Task: estimate the r2SCAN result for an O atom (bonded to 2 In and 1 Zn; 3.82 Å from the defect) at an O vacancy (charge +2; the missing O was bonded to 1 In, 1 Ga and 2 Zn; nearest metals Zn at 2.1 Å, In at 2.5 Å, Ga at 2.6 Å, Zn at 2.7 Å and Zn at 3.5 Å) in amorphous InGaZnO_x (In/Ga/Zn molar ratio 4/2/3) (remark: not checked against measurements; a learned potential made the glass; includes a lasting rearrangement of the glass; without the cell's charged background, about 0.2 eV higher per unit of positive charge; with the core hole its sign may differ).
Answer: O 1s XPS binding energy shift (initial-state approximation) referenced to the mean of all O sites in the defect-free film -0.46 eV and initial-state O 1s core-level shift (CLS) from the same atom's binding energy in the pristine structure -0.17 eV

Q: What does ωB97M-V/SMD//B3LYP-D4 give for the reaction Si(OSiH3)2F-OSiH3 + HF + CH3COOH (aq, Si-O cleavage, SiO2 cluster model) (associative mechanism, 3 additional explicit waters, preformed etchant complex at 1 mol/L) (remark: this method missed its lab check)?
A: The Gibbs free energy of the reactant complex relative to the separated reactants at 25 °C is 35.5 kJ mol⁻¹, the G(TS1) − G(separated reactants) for Si–F formation at 25 °C is 44.0 kJ mol⁻¹, the ΔG for forming the first intermediate, an adduct, from the separate reactants at 25 °C is 28.2 kJ mol⁻¹, the relative Gibbs energy of the adduct INT2 (25 °C, separated reactants as zero) is 40.5 kJ mol⁻¹ and the product-complex free energy at 25 °C, referenced to the free reactants is 30.5 kJ mol⁻¹.

Q: What does HSE06 give for a Ga dangling bond (backed by three N) with added H near the interface of Al2O3 on Al0.25Ga0.75N(0001) (depth 0.8 Å in the Al0.25Ga0.75N, Ga-polar (0001) face against Al2O3, interface 1) (remark: one site in one model; a lower structure may be missing; not checked against measurements)?
A: The passivation reaction energy E_r (products minus reactants) using H2 molecules as the reference, with the Fermi level halfway between the Al0.25Ga0.75N band edges is 0.18 eV.

Task: estimate the HSE06 on r2SCAN+rVV10 geometries result for polar orthorhombic (Pca21) HfO2 with Mg on 3.12% of the cation sites and compensating vacancies on 1.56% of the O sites (clamped to the polar phase's (111) plane at +2% biaxial strain, in its own lowest orientation, one quasi-random Hf31MgO63 cell) (remark: not checked against measurements).
Answer: computed electronic band gap (counting any defect levels) 5.37 eV

Task: estimate the rev-vdW-DF2 result for cyclo[C(CHC)CHCHCHCH] adsorbed on Ru(0001) precovered with 2.0 CN per nm² (surface cell area 1.02 nm²).
Answer: net charge of the adsorbed species by Bader analysis -0.74 e, work function change upon adsorption, ΔΦ -0.86 eV and upper end of the adsorbate's harmonic vibrational spectrum 3099 cm⁻¹

Q: What does PBE0-D3(BJ)//ωB97X-D3(BJ) give for the gas-phase DEA reaction TaBr4 + e⁻ → TaBr3 + Br⁻ (remark: not checked against measurements; a ground state's spin is unsure)?
A: The thermodynamic energy threshold E_thr at 0 K is 0.58 eV.

Task: estimate the r2SCAN+rVV10 result for antipolar orthorhombic (Pbca) ZrO2 with Ge on 6.25% of the cation sites (clamped to the polar phase's (001) plane at +2% biaxial strain, in its own lowest orientation, one quasi-random Zr30Ge2O64 cell).
Answer: ECN(Ge) 5.1, mean interatomic distance from Ge to its bonded neighbors 1.918 Å, ECN(Zr) 6.7, mean interatomic distance from Zr to its bonded neighbors 2.162 Å, ECN(O) 3.3 and mean interatomic distance from O to its bonded neighbors 2.139 Å

Task: estimate the HSE06 ΔSCF on r2SCAN+rVV10 geometries result for an N atom (in C8H20HfN2; bonded to 2 C and Hf, and to Hf of the surface) of the adsorbed product of the step O-H* + O-Hf(NEt2)3* → (O)2Hf(NEt2)2* + HNEt2 (earlier: Hf(NEt2)4 binds at O-H and loses NEt2 as HNEt2) on hydroxylated monoclinic HfO2(-111) surface (2.3 terminal OH/nm², 2.3 bridging OH/nm²) (surface coverage 0.76 nm⁻²) (remark: not checked against measurements; the product may have lower forms).
Answer: core-level N 1s binding-energy shift (relative to N bonded to 2 C and Hf in gaseous Hf(NEt2)4) 0.26 eV

Q: What does harmonic transition-state theory on optB88-vdW//rev-vdW-DF2 give for the elementary step CH3* + O* → CH2* + OH* on Ir(111) (remark: the same calculation in rev-vdW-DF2 missed its lab check on barriers)?
A: The log10 of the forward rate constant in s⁻¹ at 200 °C, per site at unit coverages is -1.7, the log10 of the forward rate constant in s⁻¹ at 300 °C, per site at unit coverages is 0.8, the log10 of the forward rate constant in s⁻¹ at 400 °C, per site at unit coverages is 2.5 and the log10 of the site-normalized backward rate constant in s⁻¹ at unit coverages, 300 °C is 3.6.

Task: estimate the r2SCAN+rVV10 result for CH4 on a chlorinated rutile TiO2(110) slab with 2.6 terminal and 2.6 bridging Cl per square nanometre (molecular adsorbate, areal density 0.87 nm⁻²) (remark: not checked against measurements; depends on the slab's thickness).
Answer: electronic adsorption energy ΔE_ads, exothermic negative -0.32 eV

Task: estimate the r2SCAN-D4/SMD//B3LYP-D4 with no outer waters and a literature proton hydration energy result for the formation of [Pb(C3H4N2)(OH)(H2O)2]⁺(aq) from [Pb(C3H4N2)(H2O)4]²⁺(aq) with release of H⁺ and H2O into solution (ligand, in any protonation state: pyrazole) (remark: the same calculation in ωB97M-V/SMD missed its lab check; the method's mean absolute error on like measurements is 4.0 log units).
Answer: negative base-10 logarithm of the acid dissociation constant at 25 °C 3.9

Task: estimate the transition-state theory on r2SCAN+rVV10 result for one CH4 molecule in a-SiO2 after densification (passing through a ring of 9 Si and 9 O at one periodic cell's bottleneck, centred 2.17 Å from the nearest atom of the undisturbed structure, closest contact 2.05 Å between H of the gas and O of the glass) (remark: not checked against measurements; the glass is a bond-switching model; uncertain by an order of magnitude or more; a real film may be far more permeable).
Answer: base-10 logarithm of the gas permeability of that cell in mol/(m·s·Pa) at 25 °C in the dilute limit -62.3, base-10 logarithm of the gas permeability of that cell in mol/(m·s·Pa) at 200 °C in the dilute limit -45.2, base-10 logarithm of the gas permeability of that cell in mol/(m·s·Pa) at 400 °C in the dilute limit -36.4 and base-10 logarithm of the gas permeability of that cell in mol/(m·s·Pa) at 900 °C in the dilute limit -27.5

Task: estimate the PBEsol on r2SCAN geometries result for amorphous WN with one W atom replaced by K (averaged over the different sites) (remark: not checked against measurements; a learned potential made the glass; only 2 sites gave a value; sites were chosen for an easy hop of the host's atom).
Answer: binding energy to a neighboring W vacancy (positive = attractive) 0.31 eV

Q: What does PBE0-D3(BJ)//ωB97X-D3(BJ) give for Hf(OH)2⁻ formation through loss of neutral OH in DEA to gaseous Hf(OH)3 (remark: not checked against measurements)?
A: The thermodynamic energy threshold E_thr at 0 K is 5.23 eV.

Task: estimate the PBEsol result for the band of the bend of CH bonded to two C and Ru (mixed with the C-C stretch of CH bonded to two C and Ru; skeletal bend at CH bonded to two C and Ru; the highest in wavenumber of 6 such; 2 modes per cell) at the reacting site after the step Si-H* + RuCp2 → Si-Ru(C5H5)* + CpH on Si(100)-(2×1), with one H on each dimer atom (1.2 nm² cell) (remark: not checked against measurements; the product may have lower forms).
Answer: out-of-plane IR intensity per cell 0.3 km/mol

Task: estimate the CCSD(T)//ωB97X-D3(BJ) result for the gas-phase dissociation Hacac → CH3C(CH)OH + CH3CO (parent molecule: acetylacetone (enol)) (remark: not checked against measurements).
Answer: bond strength (BDE, 0 K) 4.68 eV